Computed values

Crystal & Symmetry & System & Functional & Remark & Result \\
\hline
reaction Ru(EtCp)2* → Ru(cyclo[C(CH2CH3)CCHCHCH])(EtCp)* + H* on Ru(10-15) precovered with 1.2 (EtCp) per nm² & - & 1.69 nm² cell & harmonic transition-state theory on optB88-vdW//rev-vdW-DF2 & the same calculation in rev-vdW-DF2 missed its lab check on clean surfaces' barriers; may be too fast, as any rise to the separated fragments isn't counted & log10(sr) at 300 °C, with sr the reactive sticking coefficient without blocking by the layer 0.0 \\
Cl on N's site beside a vacancy of N in free-standing monolayer h-BN & - & - & HSE06 & not checked against measurements & pair binding energy (neutral pair from neutral constituents, > 0 is attractive) 2.14 eV \\
OH-terminated α-cristobalite SiO2(101) with 4.9 OH nm⁻² as single silanols & - & reaction In-O-H* + GaMe3 → In-O-GaMe2* + CH4 (next cycle's ligand exchange; following O-H* + InMe3 → O-InMe2* + CH4 and then O-InMe2* + H2O → O-InMe(OH)* + CH4 and then O-InMe(OH)* + H2O → O-In(OH)2* + CH4; the grafted In is bonded to one O and one OH of the surface), 1.63 nm² cell & r²SCAN+rVV10 & the saddle covers only a later part of the step; the starting surface has a lower form & change in outward dipole moment per cell from the initial surface to the transition state -0.09 e Å \\
reaction Ru(C6H6)(chd)* → Ru(C6H6)* + chd* on Al-terminated RuAl(100) precovered with 22.3 Ru per nm² & - & 1.61 nm² cell, chd: 1,3-cyclohexadiene & RPBE//rev-vdW-DF2 & the surface itself rearranges; an adsorbate's ring lies on the surface, and has nearly left its metal; it may split as it lands; the search may have missed a lower arrangement of the layer; no saddle, and the path may rise further & barrier along the proposed path, relative to the adsorbed reactant 1.40 eV \\
initially bare TiN(100), then modified (added O: 22.4 per nm²) & - & recoil ejection of Ti from the surface, kick along the outward normal to the Ti atom, which has 5 Ti-O bonds to the surface and lies 2.15 Å below the highest atom, 0.71 nm² cell at 0 K & r²SCAN+rVV10 on r²SCAN geometries & not checked against measurements; the free atom's calculated spin isn't the real one's & single-point removal energy of neutral Ti with no geometry optimization 14.82 eV \\
monoclinic HfO2 & P21/c & Lu on Hf's site next to Zr on Hf's site, charge +1, spin 1, about C1 symmetry, nucleus: Zr with 7 O at 2.07 to 2.18 Å, part of the defect, 3.69 Å from the atom with the most spin & HSE06 & the isotropic part is numerically unsure by about 3 MHz; the isotropic part lacks core polarization & ⁹¹Zr hyperfine interaction tensor eigenvalue closest to zero 5.51 MHz; ⁹¹Zr hyperfine interaction tensor eigenvalue of second-largest magnitude 6.28 MHz; ⁹¹Zr principal hyperfine coupling constant of largest magnitude 7.04 MHz \\
CN4Si2 & Aea2, #41 & Zr at the Si position (Zr_Si) & G₀W₀@r²SCAN + r²SCAN relaxation energies & less sure for a partly filled d or f shell; may be too deep; the carriers may be the host's own; a charge may not be stable; the host's gap may be too narrow; not converged with the cell's size; not checked against measurements & E(-2/0) - E_VBM 5.23 eV \\
a-Al2O3/a-InGaZnO4 stack & - & O atom (bonded to 1 Ga at 1.99 Å, 2 Zn at 2.03 to 2.04 Å and 1 Sn at 2.17 Å; bonded to the added Sn; 2.4 Å into the amorphous InGaZnO4 from the interface) at Sn on Ga's site with added H (charge +2; 2.0 Å into the amorphous InGaZnO4 from the interface) in a stack & r²SCAN ΔSCF on HSE06 geometries & atoms' shifts narrowly missed their lab check; one small model of the interface; includes a wider rearrangement of the stack & O 1s XPS peak shift toward higher binding energy from the average position inside the amorphous InGaZnO4 before the defect is introduced 0.56 eV \\